First-principles data

Compound & Space group & System & Method & Remark & Result & observed \\
\hline
GeScSbSe$_{4}$ & R3m & two-dimensional (2D) nanosheet, 1 layer & PBE+D3(BJ) & - & formation enthalpy -0.42 eV atom⁻¹ & - \\
HfSnS$_{3}$Se & P3m1 & - & r2SCAN+D3(BJ) & - & cell parameter a 3.673 Å; c lattice constant 11.94 Å & - \\
Ti$_{3}$MoCo$_{8}$ & P-4m2 & - & PBE & - & electronic density of states near the Fermi level (within about 0.4 eV) 1.516 states/eV per atom; spin polarisation of the electronic states near the Fermi level -9.27 %; largest single-site spin moment (m$_{max}$) 0.392 Bohr magnetons & - \\
TiSnS$_{4}$ & P-3m1 & bismuth dopant on a sulfur site (Bi$_{\mathrm{S}}$) (next to 3 Ti), under -1.2% of biaxial strain in the (0001) plane, 1 in 16 & PET-OMat-S+D3(BJ) (machine-learned potential) & - & ΔE$_{sub}$ 2.27 eV & - \\
(110) GaB$_{2}$As$_{3}$ surface & Cmc2$_{1}$ & 16.1 Å film & GLLB-SC & - & theoretical minimum vertical band gap 1.763 eV & - \\
(0001) 4H-Ag surface & P6$_{3}$/mmc & 11.7 Å film & LDA & - & surface energy per unit area 1.16 J m-2 & Ag (Fm-3m): mean surface energy = 1.14 J/m² \\
half-Heusler NbFeSb & - & titanium dopant on a niobium site (Ti$_{\mathrm{Nb}}$), 1 in 8 & PBE & - & ΔE$_{sub}$ -0.10 eV & - \\
MgCd2ZnS4 & P3m1 & Fe substituting for Zn, 1 in 4 & PBEsol & - & cell parameter a 4.001 Å; c lattice constant 13.14 Å; ⟨d$_{NN}$⟩ (dopant site, 4-fold coordination) 2.350 Å; relative change in mean atomic volume -0.259 % & - \\
Pt4GeSi & C2/m & Ga substituting for Si, 1 in 4 & PBE & - & electronic density of states near the Fermi level (within about 0.4 eV) 0.291 states/eV per atom & - \\
(010) PtCu$_{2}$ surface & P2$_{1}$/m & 6.7 Å film & r²SCAN & - & theoretical E$_{gap}$ 0.00 eV & - \\
K$_{2}$NaCl$_{3}$ & P-3m1 & lead dopant on a sodium site (Pb$_{\mathrm{Na}}$), 1 in 4 & PBEsol & - & total spin moment m$_{s}$ of the cell 1 Bohr magnetons; largest single-site spin moment (m$_{max}$) 0.191 Bohr magnetons & - \\
(001) SnF$_{2}$ surface & P4$_{1}$2$_{1}$2 & 8.5 Å film & LDA & doubtful: it includes the strain energy of another functional's geometry & surface energy per unit area 0.35 J m-2 & - \\
ScAl3N4 & P3m1 & Cd substituting for Al (site 1 of 3), 1 in 12 & HSE03 & doubtful & total spin moment m$_{s}$ of the cell 1 Bohr magnetons & - \\
ordered In$_{0.5}$Ga$_{0.5}$S$_{0.5}$Se$_{0.5}$ & P3m1 & neutral indium self-interstitial (In$_{\mathrm{i}}$), 32-atom cell, from the pure elements & PET-OMat-S+D3(BJ) (machine-learned potential) & - & energy of formation 1.11 eV & - \\
Hf$_{2}$SnPbSi$_{4}$O$_{16}$ & Imm2 & - & SevenNet-l3i5 (machine-learned potential) & - & formation enthalpy -2.35 eV atom⁻¹ & - \\
TiGeO$_{4}$ & Cmmm & - & PBEsol & - & cell parameter a 6.403 Å; unit-cell parameter b 6.429 Å; c lattice constant 2.894 Å & - \\
La2OSe2 & P21/c & - & PBE & - & theoretical E$_{gap}$ 2.10 eV & - \\
InBi & - & (100)-cut slab, about 12 Å thick, with As for the outermost Bi & PBE & - & work function Φ 4.15 eV & - \\
ordered In$_{0.8}$Ga$_{0.2}$Te & R-3m & - & SevenNet-0 (machine-learned potential) & - & bulk elastic modulus 32 GPa & - \\
Bi$_{2}$Te$_{3}$ & R-3m & two-dimensional (2D) nanosheet, 1 layer & HSE06 & - & theoretical minimum vertical band gap 1.875 eV & bulk Bi2Te3 (R-3m): smallest direct gap = 0.18 eV \\
Na$_{6}$AsPS$_{8}$ & P-4 & - & PBE+D3 & - & formation enthalpy -1.01 eV atom⁻¹ & - \\
Al3Ag & Pm-3m & - & EAM (force field) & - & elastic Debye temperature θ$_{D}$ 317.8 K & - \\
ordered Si$_{0.5}$Ge$_{2.5}$N$_{4}$ & Pm & neutral germanium monovacancy (V$_{\mathrm{Ge}}$) (site 3 of 5), 28-atom cell & r²SCAN & - & theoretical largest energy gap near the Fermi level 1.569 eV; theoretical occupied-unoccupied gap 0.000 eV & - \\
rocksalt HfC & Fm-3m & neutral boron in an interstitial position (B$_{\mathrm{i}}$), 32-atom cell, Hf-rich & MACE-MPA-0 (machine-learned potential) & - & energy of formation 2.48 eV & - \\
ordered CdS$_{0.5}$Se$_{0.5}$ & P3m1 & - & HSE06@PBE & - & theoretical largest energy gap near the Fermi level 1.498 eV; theoretical occupied-unoccupied gap 1.498 eV & - \\
RuGe & Pm-3m & - & PBE0 & - & theoretical occupied-unoccupied gap 0.000 eV & - \\
SnPbSe2 & - & sheet & PBE & doubtful: it includes the strain energy of another functional's geometry & mixing energy relative to isostructural SnSe and PbSe sheets 0.975 meV/atom & - \\
CdZrCSe & P3m1 & (11-20) surface, 6.0 Å film & PBE & - & electron affinity 2.53 eV & - \\
(010) Pt$_{2}$Si surface & Pnma & 5.5 Å film & PBEsol & - & nearest-neighbor distance averaged over all atoms 2.370 Å; film thickness (nucleus to nucleus) 3.738 Å; separation of the closest pair of atoms 2.340 Å & - \\
(100) LiAg$_{3}$Cl$_{4}$ surface & C2/m & 6.4 Å film & HSE06@PBE & - & theoretical E$_{gap}$ 3.42 eV & - \\
CdSnSbBi & R3m & (11-20) surface, 4.7 Å film & PBEsol & - & IP 4.72 eV & - \\
(100) LiGaSSe surface & Pmn2$_{1}$ & 9.7 Å film & PBE & - & IP 5.59 eV & - \\